r2SCAN+rVV10 gives tetragonal Ga1 In2 Se8 Tl5 in #111 an occupation n_6s per Tl atom of 1.7, a barycentre of the filled part of the Tl 6s band referenced to the valence band edge Ev of -5.00 eV, an occupation n_6p per Tl atom of 1.1, an occupation n_5s per In atom of 1.0, a barycentre of the filled part of the In 5s band referenced to the valence band edge Ev of -6.10 eV and an occupation n_5p per In atom of 1.6.